First-principles data

- tetragonal Cl6K2PbSn (P4/mmm): DFT-PBE (remark: without LO-TO splitting) highest Γ-point phonon frequency 237 1/cm
- SrFe2SnO6 (P4/mmm): MACE-MPA-0 (machine-learned potential) cell volume per atom 12 Å3/atom
- tetragonal ordered Cd0.5Zn0.5S (P-4m2): DFT-r2SCAN compression modulus 69 GPa
- monoclinic FeNaP2S7 (C2): DFT-PBE ρ_calc 2.274 g/cm3, mean nearest-neighbour (NN) spacing 2.159 Å, cell parameter a 8.599 Å, lattice constant b 9.543 Å, length of lattice vector c 6.679 Å, β (conventional cell) 103.3 degrees
- tantalum disulfide (TaS2), sheet, in the TaSe2 lattice: DFT-r2SCAN N(E) within ~0.2 eV of EF 0.844 states/eV per atom
- rhombohedral N5Sc4Y (R-3m): PET-MAD-S 1.6 (machine-learned potential) cell volume per atom 12 Å3/atom
- Na2H4NiSe2O10 (P-1), +2% biaxial strain in the (100) plane: mBJ largest local spin magnetic moment μ_spin 1.845 Bohr magnetons
- hexagonal CNa6S (P-6m2): PET-OMat-S (machine-learned potential) (remark: without LO-TO splitting) highest Γ-point phonon frequency 312 1/cm
- TaW (Cmmm): MS2 formation energy from the elements -0.1 eV atom⁻¹
- trigonal CoO2Zn (P3m1), ε_biax = -1.2% in the (0001) plane: PET-OMat-S (machine-learned potential) energy difference ΔE with respect to the unstrained lattice 2.451 meV per atom, average in-plane stress (tensile positive) -2.517 GPa
- monoclinic ordered Ta0.5Nb0.5P (Pc), ε_biax = +1% in the (001) plane: DFT-PBEsol wavenumber of the lowest-lying optical phonon at the Brillouin zone centre (negative if imaginary) 134.2 1/cm
- ReMoO6 (P4212): DFT-PBEsol cell parameter a 5.322 Å, length of lattice vector c 7.605 Å, ρ_calc 5.830 g/cm3, mean nearest-neighbour (NN) spacing 1.855 Å
- cubic O7Sb2Ti2 (Fd-3m), in the Sb2Sn2O7 lattice: DFT-PBEsol mean nearest-neighbour (NN) spacing 2.085 Å, average distance from the Ti site to its 6 nearest neighbors 2.014 Å
- LiCoOSe (R3m), at 6 GPa: DFT-PBEsol ΔV/V0 -8.741 %
- ThCoPb (P-62m): DFT-PBEsol formation energy from the elements -0.3 eV atom⁻¹
- Au4GaAl7 (R3m): DFT-PBEsol cell volume per atom 18 Å3/atom
- tetragonal ordered HfGe0.5Si0.5O4 (I-4), at 12 GPa: DFT-PBEsol calculated band gap 4.8 eV
- monoclinic ordered AgIn0.5Ga0.5O2 (P2/m): MACE-MPA-0 (machine-learned potential) (remark: without LO-TO splitting) highest Γ-point phonon frequency 568 1/cm
- cubic Mn3P6Pt20 (Fm-3m): DFT-PBE cell parameter a 12.16 Å
- orthorhombic Al8CaCo2Mg (Cmmm): DFT-PBE formation energy from the elements -0.3 eV atom⁻¹
- rhombohedral N2PbV (R-3m), at 4 GPa: DFT-PBEsol cell volume per atom 12 Å3/atom
- In3GaPSb3 (Pmm2): DFT-PBEsol formation energy from the elements -0.1 eV atom⁻¹
- orthorhombic HfO8Sn3 (Pmmm), (010) in-plane biaxial strain of +4.5%, no out-of-plane cell relaxation: DFT-PBEsol mean nearest-neighbour (NN) spacing 2.119 Å, longest Sn–neighbour distance in the first coordination sphere 2.186 Å
- Be2C (Fm-3m), +1.6% biaxial strain in the (110) plane: SevenNet-l3i5 (machine-learned potential) energy difference ΔE with respect to the unstrained lattice 5.610 meV per atom, average in-plane stress (tensile positive) 8.214 GPa
- rhombohedral C2CrTi (R-3m), +3% uniaxial deformation along [11-20], cell otherwise fixed: MACE-MPA-0 (machine-learned potential) energy difference ΔE with respect to the unstrained lattice 10.56 meV per atom, uniaxial normal stress (compression negative) 12.23 GPa
- monoclinic B2CoFe (P21/m), +3% strain applied along the [001] axis: revPBE N(E) within ~0.2 eV of EF 0.629 states/eV per atom, spin polarisation of the electronic states near the Fermi level -65.61 %, largest local spin magnetic moment μ_spin 1.137 Bohr magnetons
- monoclinic F2FeO2Sb (C2/c): WC magnetic moment per atom 0.0 μB per atom
- monoclinic molybdenum ditelluride: DFT (LDA) N(E) within ~0.4 eV of EF 0.361 states/eV per atom
- orthorhombic Ba2O6SnTi (Amm2), ε_biax = +0.5% in the (001) plane: DFT-PBEsol cell volume per atom 14 Å3/atom
- CaPb2Sb2 (I4/mmm), at 4 GPa: r2SCAN+rVV10 calculated band gap 0.0 eV
- orthorhombic NbO4Ru (Cmmm): PW91 magnetic moment per atom 0.1 μB per atom
- Ag2TaNbO6 (R-3): DFT-PBEsol formation energy from the elements -2.0 eV atom⁻¹